{"compound": "Nb2O8TiZn", "space_group": "C2/c, monoclinic", "method": "a fit to the RPA's screening (on r²SCAN's bands)", "inverse range of the screening [Å⁻¹]": 1.43}
{"compound": "benjaminite Ag3Bi7S12", "method": "a fit to the RPA's screening (on r²SCAN's bands)", "inverse range of the screening [Å⁻¹]": 1.23}